First-principles data

With r2SCAN+rVV10, we obtain for BaMn2Sb2 [I4/mmm] a centroid of the Ba-projected phonon DOS of 68 1/cm, a centroid of the Mn-projected phonon DOS of 157 1/cm and a centroid of the Sb-projected phonon DOS of 110 1/cm.